crystal & space group & theory & energy of mixing from Hf2S and Zr2S in the P63/mmc structure [meV/atom] \\
\hline
monoclinic ordered Hf$_{1.25}$Zr$_{0.75}$S & Cm & r2SCAN & 1.514 \\